{"formula": "Cu3AgBr4", "sg": "P-43m", "xc": "PBE", "a-axis length [Å]": 5.886, "ρ [g/cm3]": 5.033, "nearest-neighbor distance averaged over all atoms [Å]": 2.527, "shortest Ag–X distance (X in the first shell) [Å]": 2.705, "maximum distance from Ag to its first-shell neighbors [Å]": 2.705}